Ti5Ta5Si6 (Amm2, orthorhombic), neutral Vac_Ta (next to 5 Si, 4 Ta and 6 Ti), 32-atom simulation cell
functional: PBEsol
mean density of states in a window of roughly ±0.4 eV centred on EF: 0.684 states/eV per atom

Hf2VTe6 (P-1, triclinic), Cr_V, sublattice concentration 1/4
functional: rVV10
mean density of states in a window of roughly ±0.4 eV centred on EF: 0.455 states/eV per atom
spin polarisation near the Fermi level: 45.20 %
M_tot per cell: 7.445 μB
largest local magnetic moment (spin contribution): 2.922 μB

Ni3Bi2Se2 (I2_13, cubic), neutral Vac_Se, 28-atom simulation cell
functional: LDA
mean density of states in a window of roughly ±0.4 eV centred on EF: 0.453 states/eV per atom

Hf4ZrC4N (R3m, rhombohedral)
functional: LDA
mean density of states in a window of roughly ±0.4 eV centred on EF: 0.160 states/eV per atom

TiPdCuIn (F-43m, cubic)
functional: PBEsol
mean density of states in a window of roughly ±0.4 eV centred on EF: 0.516 states/eV per atom

Ca2PtPd3Ga4 (C222, orthorhombic)
functional: optB88-vdW
mean density of states in a window of roughly ±0.4 eV centred on EF: 0.445 states/eV per atom

CuSbSnS4 (Imma, orthorhombic), Hg_Sb, sublattice concentration 1/4
functional: PBEsol
mean density of states in a window of roughly ±0.4 eV centred on EF: 0.265 states/eV per atom

Mo3Cu4Al4 (Cm), Co substituting for Cu (site 4 of 4), 1 in 12
functional: HSE06
mean density of states in a window of roughly ±0.4 eV centred on EF: 0.305 states/eV per atom

C15 ZrFe2, neutral Vac_Fe, 24-atom simulation cell
functional: PBEsol
mean density of states in a window of roughly ±0.4 eV centred on EF: 1.018 states/eV per atom
spin polarisation near the Fermi level: -13.61 %
M_tot per cell: 19.86 μB
largest local magnetic moment (spin contribution): 1.682 μB

HfCo2NiSi5 (P3m1, trigonal), neutral N_i, 36-atom simulation cell
functional: MS0
mean density of states in a window of roughly ±0.4 eV centred on EF: 0.366 states/eV per atom

YCu3O4 (Pm-3n, cubic), neutral Vac_Cu, 32-atom simulation cell
functional: r2SCAN
remark: doubtful: the average over energy may be far from the value at the Fermi level itself, and can even change the other way
mean density of states in a window of roughly ±0.4 eV centred on EF: 0.377 states/eV per atom

potassium perruthenate (I4<sub>1</sub>/a, no. 88), Rb atom occupying a K lattice site, 1/4 substitution
functional: PBEsol
mean density of states in a window of roughly ±0.4 eV centred on EF: 0.600 states/eV per atom
spin polarisation near the Fermi level: 41.86 %
M_tot per cell: 3.989 μB
largest local magnetic moment (spin contribution): 0.411 μB